Simulation summary

Calculations on V$_{B}$ in monoclinic B1 Bi1 S4 Sn1 in No. 4 with HSE06 yield a transition level above valence band (+1/-1) of 0.81 eV, a transition level below conduction band (+1/-1) of 1.24 eV, a transition level above valence band (-1/-3) of 1.20 eV and a transition level below conduction band (-1/-3) of 0.85 eV.
Calculations on interstitial Se in Al2Se3 in Cc (in the growth that favours it most) with r²SCAN+rVV10 with HSE06 band edges yield a formation energy with Fermi level at valence band top (charge +2) of 0.51 eV, a formation energy with Fermi level at valence band top (charge +1) of 1.02 eV, a formation energy with Fermi level at valence band top (charge 0) of 1.33 eV, a formation energy with Fermi level at valence band top (charge -1) of 4.15 eV and a formation energy with Fermi level at valence band top (charge -2) of 6.26 eV.
Calculations on the (001) surface of monoclinic Ba2 O3 Zn1 in No. 15 (terminated by O over Ba, from the bulk band edges) with HSE06 yield an electron affinity of 0.7 eV.
With HSE06, we obtain for the (0001) surface of 3R-NbS$_{2}$ (terminated by S over Nb, from the bulk band edges) an ionization energy of 6.4 eV.
With r2SCAN, we obtain for the (101) surface of orthorhombic Au1 Ga1 La1 in No. 44 (terminated by half a layer of Au over 2 Ga) a work function of 4.3 eV.
With r2SCAN, we obtain for triclinic La2 O7 Si2 in No. 1 an energy of formation of -3.5 eV/atom.
With r²SCAN+rVV10, we obtain for hexagonal Nb1 Se2 in No. 194 a layer net moment of 1 μB per formula unit, a layer thickness between outermost nuclei of 3.34 Å, a layer strain when freed of 0.0 %, a layer spacing in the crystal of 6.41 Å and a shortest contact between layers of 3.67 Å.
Calculations on Mg on Al's site in GaAlN2 in I-42d with r²SCAN with HSE06 band edges (remark: further charges may be stable) yield a unpaired electrons (charge 0) of 1 and a unpaired electrons (charge -1) of 0.00.
With r²SCAN+rVV10 with HSE06 band edges, we obtain for Te vacancy in Te2SO7 in Pmn21 (in the growth that favours it most) (remark: further charges may be stable; The perfect crystal gains by a distortion that a defect or a carrier set off in another calculation, so it is probably unstable at 0 K, and these numbers are for the undistorted form) a formation energy with Fermi level in mid gap of 1.18 eV.
Calculations on the (010) surface of C8H40N4O16P4 in P21/c (ending in H over H, CH (out of CH3), O (out of PO), H (out of H2N), O, HN (out of H2N), P (out of PO), 2 H (out of CH3), CHO and O, from the bulk band edges) with HSE06 yield an electron affinity of -0.5 eV.
With r²SCAN with HSE06 band edges, we obtain for Co on La's site in La3AgSiS7 in P63 (remark: further charges may be stable) a transition level above valence band (+2/+1) of 0.37 eV, a transition level below conduction band (+2/+1) of 2.43 eV, a transition level above valence band (+1/-1) of 0.55 eV, a transition level below conduction band (+1/-1) of 2.25 eV, a transition level above valence band (-1/-2) of 2.01 eV and a transition level below conduction band (-1/-2) of 0.78 eV.
With r²SCAN with HSE06 band edges, we obtain for S vacancy in Mg5SeS4 in I4/mmm (site 4e at 0 0 0.1) (remark: further charges may be stable) a transition level above valence band (+2/+1) of 2.23 eV, a transition level below conduction band (+2/+1) of 1.28 eV, a transition level above valence band (+1/0) of 2.63 eV and a transition level below conduction band (+1/0) of 0.88 eV.
With r2SCAN, we obtain for the (001) surface of CoPd5 in Cmmm (ending in CoPd2 over 3 Pd) a work function of 4.8 eV.
With r²SCAN+rVV10 with HSE06 band edges, we obtain for O$_{Te}$ in rhombohedral In1 Te1 in No. 160 (Wyckoff 3a (0, 0, 0.28), at the chemical potential limit that most favors the defect) a formation energy with Fermi level at valence band top (charge 0) of 1.20 eV, a formation energy with Fermi level at valence band top (charge -1) of 2.37 eV and a formation energy with Fermi level at valence band top (charge -2) of 3.37 eV.
Calculations on a substitutionally disordered alloy of Ca$_{2.5}$Sr$_{2.5}$Si$_{3}$ in No. 140 with r2SCAN yield an energy of formation of -0.5 eV/atom.
With r²SCAN with HSE06 band edges, we obtain for O on P's site in α-FeP4 in P21/c (site 4e at 0.35 0.11 0.15, in the growth that favours it most) a formation energy with Fermi level at valence band top (charge +1) of 1.16 eV, a formation energy with Fermi level at valence band top (charge 0) of 2.26 eV and a formation energy with Fermi level at valence band top (charge -1) of 3.91 eV.
With DD-RSH-CAM, we obtain for interstitial Ti in PbTi2O6 in C2/m (remark: further charges may be stable) a transition level above valence band (+4/+3) of 2.68 eV, a transition level below conduction band (+4/+3) of 0.15 eV, a transition level above valence band (+3/+2) of 2.75 eV, a transition level below conduction band (+3/+2) of 0.09 eV, a transition level above valence band (+2/+1) of 2.80 eV and a transition level below conduction band (+2/+1) of 0.04 eV.
Calculations on B on Ga's site next to C on Ga's site in wurtzite GaN in P63mc with HSE06 yield a transition level above valence band (+2/+1) of 0.59 eV and a transition level below conduction band (+2/+1) of 2.61 eV.
With r2SCAN, we obtain for the (11$\bar{2}$3) surface of huntite-type YAl$_{3}$(BO$_{3}$)$_{4}$ (terminated by O over half a layer of O, Y (out of YO), half a layer of B, half a layer of O, half a layer of O, AlBO (out of Al$_{2}$BO), O (out of 3 O) and O and, on the other side, terminated by 2 O (out of 3 O) over B, Al (out of Al$_{2}$BO), half a layer of O, half a layer of O, Al, half a layer of B, O (out of YO), half a layer of O and 3 O) a mean surface energy of 1.22 J/m², a filled surface states above valence top of 0.95 eV, an empty surface states below conduction bottom of 0.62 eV and a mean tensile surface stress averaged over directions of 1.5 N/m.
With r2SCAN, we obtain for the (011) surface of orthorhombic Al1 Cu1 Se1 Te1 in No. 24 (terminated by Cu over Se, from the bulk band edges) an electron affinity of 3.9 eV.
With r²SCAN with HSE06 band edges, we obtain for N on O's site in Mg3V2O8 in R-3m (site 18h at 0.15 0.85 0.58) a transition level above valence band (+3/+2) of 0.88 eV, a transition level below conduction band (+3/+2) of 4.10 eV, a transition level above valence band (+2/+1) of 1.05 eV, a transition level below conduction band (+2/+1) of 3.93 eV, a transition level above valence band (0/-1) of 2.66 eV and a transition level below conduction band (0/-1) of 2.31 eV.
With r²SCAN+rVV10, we obtain for rhombohedral P2 Pt1 S6 in No. 146 a layer electron affinity of 4.93 eV, a layer thickness between outermost nuclei of 3.14 Å, a layer strain when freed of 0.0 %, a layer spacing in the crystal of 6.43 Å and a shortest contact between layers of 3.78 Å.
Calculations on the (110) surface of tetragonal Be1 N4 Si2 Zn1 in No. 82 (terminated by ZnSiN$_{2}$ over N, from the bulk band edges) with r2SCAN yield an ionization energy of 6.2 eV.
Calculations on the (10$\bar{1}$3) surface of trigonal O6 Pt1 Sb1 Zn1 in No. 163 (terminated by half a layer of O over Zn, O, PtO, half a layer of O and SbO and, on the other side, terminated by half a layer of O over O, PtO, half a layer of O and SbO) with r2SCAN yield a mean surface energy of 0.91 J/m² and a mean tensile surface stress averaged over directions of 0.8 N/m.